Computed values

HSE06 gives AgCa₃Li₂Sb₃ (Amm2, #38) a calculated minimum vertical gap between the valence and conduction bands of 1.24 eV. PBEsol predicts that SnCdNi₃S₂ (R3̄m, #166) has a density of 7.21 g/cm³ and a DOS at EF of 0.44 per eV per atom.